Computed values

Ge-doped polar orthorhombic ZrO2 (Pca2₁) with Ge on 6.25% of cation sites (biaxially strained (+2%) (111) film, single Zr30Ge2O64 SQS, coherent polarization reversal, O-crossing path through Pbcm (cation planes traversed)) was studied in r2SCAN+rVV10 (remark: this method missed its lab check; the polar phase is strongly distorted; real films switch at far lower fields), where its forward-switching intrinsic E_c, from the steepest gradient of the energy–polarization path equals 19.3 MV/cm and its intrinsic switching field from the maximum slope of the energy path, backward equals 16.9 MV/cm.
Lu-substituted wurtzite Al0.83Sc0.17N (8.33% cation-site substitution) (no applied stress, one quasirandom Al36Sc8Lu4N48 supercell, single-domain homogeneous reversal by way of the h-BN-type structure) was studied in LDA (remark: the same calculation in r2SCAN+rVV10 missed its lab check; real films switch at far lower fields), where its forward-switching intrinsic E_c, from the steepest gradient of the energy–polarization path equals 14.8 MV/cm and its intrinsic switching field from the maximum slope of the energy path, backward equals 14.5 MV/cm.
Within LDA, Pca2_1 HfO2:(Gd,Ti) with 12.5% Gd and 6.25% Ti on the cation sublattice and 3.12% charge-compensating V_O on the O sublattice (unstressed, one Hf26Gd4Ti2O62 SQS, uniform polarization inversion, SA-type oxygen displacement across the cation planes, Pbcm structure on the path) (remark: the same calculation in r2SCAN+rVV10 missed its lab check; the polar phase is strongly distorted; real films switch at far lower fields) is found to have a forward-switching intrinsic E_c, from the steepest gradient of the energy–polarization path of 17.7 MV/cm and an intrinsic switching field from the maximum slope of the energy path, backward of 27.0 MV/cm.
polar o-ZrO2 with 6.25% of the cations replaced by Y and 1.56% of the O sites left vacant as compensation (biaxially strained (-3%) (111) film, single Zr30Y2O63 SQS, coherent polarization reversal, O-crossing path through Pbcm (cation planes traversed)) was studied in r2SCAN+rVV10 (remark: this method missed its lab check; real films switch at far lower fields), where its forward-switching intrinsic E_c, from the steepest gradient of the energy–polarization path equals 12.6 MV/cm and its intrinsic switching field from the maximum slope of the energy path, backward equals 11.5 MV/cm.
Ti-doped polar orthorhombic Hf0.5Zr0.5O2 (Pca2₁) with Ti on 6.25% of cation sites ((111) film, -2% biaxial strain, Hf15Zr15Ti2O64 SQS cell, homogeneous polarization switching with polar and spacer layers interchanged) was studied in r2SCAN+rVV10 (remark: this method missed its lab check; real films switch at far lower fields), where its forward-switching intrinsic E_c, from the steepest gradient of the energy–polarization path equals 10.7 MV/cm and its intrinsic switching field from the maximum slope of the energy path, backward equals 10.4 MV/cm.
Within r2SCAN, wurtzite GaN with Mg on 2.08% of the cation sites and O on 2.08% of the anion sites (no applied stress, one quasirandom Ga47MgN47O supercell, single-domain homogeneous reversal by way of the h-BN-type structure) (remark: the same calculation in r2SCAN+rVV10 missed its lab check; real films switch at far lower fields) is found to have a forward-switching intrinsic E_c, from the steepest gradient of the energy–polarization path of 38.6 MV/cm and an intrinsic switching field from the maximum slope of the energy path, backward of 38.6 MV/cm.
wurtzite GaN in which Be replaces 12.5% of the cations and 4.17% of the N sites are left vacant for charge compensation (no applied stress, one quasirandom Ga42Be6N46 supercell, single-domain homogeneous reversal by way of the h-BN-type structure) was studied in r2SCAN (remark: the same calculation in r2SCAN+rVV10 missed its lab check; real films switch at far lower fields), where its forward-switching intrinsic E_c, from the steepest gradient of the energy–polarization path equals 41.9 MV/cm and its intrinsic switching field from the maximum slope of the energy path, backward equals 37.7 MV/cm.
wurtzite GaN with Y on 8.33% of the cation sites ((0001) film at +3% biaxial strain, one quasi-random Ga44Y4N48 cell, uniform polarization reversal through the layered hexagonal structure) was studied in PBEsol (remark: the same calculation in r2SCAN+rVV10 missed its lab check; real films switch at far lower fields), where its forward-switching intrinsic E_c, from the steepest gradient of the energy–polarization path equals 29.2 MV/cm and its intrinsic switching field from the maximum slope of the energy path, backward equals 29.2 MV/cm.